First-principles data

At the DFT (r2SCAN) level, a Zn atom (neighbours O at 1.93, 2.00 and 2.03 Å; H at 1.60 Å; nearest metal Ga at 2.90 Å; 1.6 Å from the defect) at interstitial H (charge -1; as H on metal; nearest metals Zn at 1.6 Å, Zn at 1.9 Å, Ga at 2.2 Å, Ga at 3.0 Å and Ga at 3.1 Å) in amorphous gallium zinc oxide with an atomic Ga:Zn ratio of 1:1 (remark: not checked against measurements; a learned potential made the glass; usually not the lowest form at this charge; without the cell's charged background, about 0.2 eV higher per unit of positive charge; with the core hole its sign may differ) shows an initial-state chemical shift of the Zn 1s binding energy from its mean in the defect-free film of 0.36 eV and a defect-induced initial-state shift in the Zn 1s binding energy of the same atom of -0.19 eV.
According to HSE06 on r2SCAN geometries, an O atom (bonded to 2 In and 2 Zn; 3.89 Å from the defect) at interstitial H (charge +1; as a hydroxyl; nearest metals Ga at 2.3 Å, In at 2.5 Å, In at 2.8 Å, In at 3.1 Å and Zn at 3.2 Å) in amorphous phase of InGaZnO4 (3 K/ps quench) (remark: such values missed their lab check; a learned potential made the glass; the sign means little, as η is near 1) has an oxygen-17 quadrupolar coupling C_Q of 2.03 MHz.
According to r2SCAN-D4//ωB97X-D3(BJ), the gas-phase ion-pair formation e⁻ + AlMe(SiMe3) → Al(SiMe3)⁺ + CH3⁻ + e⁻ (remark: not checked against measurements) has a 0 K thermochemical threshold energy of 8.82 eV.
According to r2SCAN on r2SCAN+rVV10 geometries, the reaction Si-CH3 + NH3 → Si-NH2 + CH4 of one molecule with one Si-CH3 bond in organosilica glass (SiCOH) with Si:CH3 = 3:1 (model composition Si30C10O55H30) (at one 1.83 Å bond picked for a low transition state, with the attacked Si bonded to 3 O and 1 C, and the leaving C to 3 H and 1 Si at angles of 110°, 111° and 112° to the bond) (remark: the same calculation in r2SCAN+rVV10 missed its lab check on reaction energies; the glass is a bond-switching model) has an overall reaction energy from the separated molecule and glass to the reacted glass and gaseous by-product (negative if exothermic) of -0.84 eV.
At the optB88-vdW//rev-vdW-DF2 level, the reaction CH3CH2CH2* → CH3CHCH2* + H* on Mo/N-terminated β-Mo2N(001) (remark: not checked against measurements) shows a ΔE_r (each adsorbed species calculated separately) of -0.25 eV.
According to PBE0-D3(BJ), the gas-phase reaction [GaH2(OH)]2 → 2 GaH2(OH) (remark: not checked against measurements) has a ΔH_diss(298 K) of 174.3 kJ mol⁻¹ and a reaction entropy at 298 K and 1 bar of 182 J/(mol K).
According to DFT (r2SCAN), an In atom (bonded to 6 O; 3.81 Å from the defect) at an O vacancy holding one H (charge +1; as H on metal; the missing O was bonded to 4 In; nearest metals In at 1.9 Å, In at 2.2 Å, In at 2.5 Å, Zn at 2.9 Å and In at 2.9 Å) in amorphous indium zinc oxide with an atomic In:Zn ratio of 1:2 (remark: not checked against measurements; a learned potential made the glass; without the cell's charged background, about 0.2 eV higher per unit of positive charge; with the core hole its sign may differ) has an initial-state chemical shift of the In 1s binding energy from its mean in the defect-free film of 0.11 eV and a defect-induced initial-state shift in the In 1s binding energy of the same atom of 0.16 eV.
At the r2SCAN+rVV10//rev-vdW-DF2 level, (CH3)3CN adsorbed on Si-terminated Mo5Si3(110) (remark: the same calculation in rev-vdW-DF2 missed its lab check) shows a formation energy referenced to gas-phase CH4, NH3 and H2 of 1.79 eV.
According to r2SCAN ΔSCF on r2SCAN+rVV10 geometries, an N atom (bonded to 2 H and C, and to Ti of the surface) of intact adsorbed BuNH2 on pristine TiN (100) facet (coverage 0.86 per nm²) (remark: not checked against measurements; the hole is probably overscreened in this small cell) has a core-level N 1s binding-energy shift (relative to N bonded to 2 H and C in gaseous BuNH2, after adding the adsorbate-free surface's work function) of -1.23 eV and a final-state (screening) part of the N 1s shift (relative to N bonded to 2 H and C in gaseous BuNH2, after adding the adsorbate-free surface's work function) of -2.74 eV.
At the r2SCAN with half a core hole level, an O atom (neighbours Ga at 1.89 Å (which has 4 O), Zn at 2.17 Å (4 O), In at 2.18 Å (5 O), In at 2.32 Å (5 O); 2.42 Å from the defect) at an O vacancy (charge +2; the missing O was bonded to 2 In, 1 Ga and 1 Zn; nearest metals Zn at 1.9 Å, In at 2.3 Å, In at 2.5 Å, Ga at 2.5 Å and Ga at 3.6 Å) in amorphous indium gallium zinc oxide with an atomic ratio of In:Ga:Zn = 10:1:1 (1 eV broadening, energy scale calibrated to ZnO's measured peak) (remark: not checked against measurements; a learned potential made the glass) shows a cross section at the 1st of 3 maxima in the O K-edge NEXAFS spectrum of 1.12 Mb, an O K-edge XANES peak height (absolute cross section, 2nd of 3 peaks) of 1.14 Mb and a σ_abs at the 3rd of 3 O K-edge peaks of 0.70 Mb.
At the r2SCAN+rVV10 level, an isolated slab with 8 metal-atom layers built from bulk ferroelectric Pca21 HfO2 in the (001) orientation (polar axis c, with 1 × (F⁻ added on the positive face and O replaced by F on the negative face) per 26 Å² cell) (remark: not checked against measurements) shows a layer-averaged cation Bader charge (cation layer 7, numbered from the positive face of the polarisation) of 2.66 e and a layer-averaged cation Bader charge (cation layer 8, numbered from the positive face of the polarisation) of 2.63 e.
At the PBEsol ΔSCF on r2SCAN+rVV10 geometries level, a Si atom (in Cl3Si2; bonded to Si, and to 3 O of the surface) of the adsorbed product of the step O-H* + (O)2Si(SiCl3)Cl* → (O)3Si(SiCl3)* + HCl (earlier: Si2Cl6 binds at O-H and loses Cl as HCl, then the grafted group loses Cl as HCl to another O-H; SiCl3 = trichlorosilyl) on amorphous SiO2 with 4.1 OH per nm² (coverage 0.69 per nm²) (remark: not checked against measurements; one small patch, and a learned potential made the glass; the surface is metastable, as it has a lower form; the product may have lower forms) shows a Si 2p3/2 CLS vs. the Si site with 3 Cl and one Si as bonded neighbors in gas-phase Si2Cl6 of -0.49 eV.